Simulation summary

When a Zn atom (bonded to 4 O; 3.89 Å from the defect) at an O vacancy holding two H (charge 0; as two H on metals; the missing O was bonded to 2 Ga and 1 Zn; nearest metals Ga at 1.8 Å, Zn at 2.0 Å, Ga at 2.8 Å, Zn at 3.2 Å and Zn at 3.3 Å) in a-GaZnO (Ga:Zn = 1:5) is calculated with HSE06 on r²SCAN geometries (remark: such values missed their lab check; a learned potential made the glass; includes a lasting rearrangement of the glass), the C_Q(⁶⁷Zn) is 23.8 MHz.
When a Zn atom (bonded to 4 O; 3.96 Å from the defect) at an O vacancy (charge 0; the missing O was bonded to 2 Ga and 1 Zn; nearest metals Ga at 1.4 Å, Zn at 1.9 Å, Ga at 2.0 Å, Ga at 3.3 Å and Ga at 3.4 Å) in a-GaZnO (Ga:Zn = 1:1) is calculated with r2SCAN (remark: such values missed their lab check; a learned potential made the glass), the C_Q(⁶⁷Zn) is -25.7 MHz and the quadrupolar asymmetry parameter ηQ is 0.52.